First-principles data

According to HSE06-D3(BJ)//r²SCAN+rVV10, the reaction H* + H* → H2(g) (recombinative desorption) with one atom from each of two neighbouring top atoms that aren't dimerised (SiH-H and SiH-H) on H-terminated Si(001)-(2×1) (2.36 nm² slab cell) (remark: r2SCAN+rVV10 missed its lab check on barriers; a lower path may exist) has a ΔE‡ of 2.65 eV and a reverse activation barrier measured from the adsorbed final state of 2.48 eV.
According to r²SCAN+rVV10, the reaction O-H* + IMe → O* and (IMe·H)* (IMe = 1,3-dimethylimidazol-2-ylidene) on methyl-functionalized amorphous SiO2 (model of SiOCH) with 2.8 Si-CH3/nm² and 1.4 OH/nm² (lateral cell area: 1.45 nm²) (remark: this method missed its lab check on barriers; one patch of a glass that a learned potential made; the slab may have a lower form) has a ΔE‡ (from the adsorbed state) of 0.00 eV and a transition-state energy relative to the separated reactants of -1.25 eV.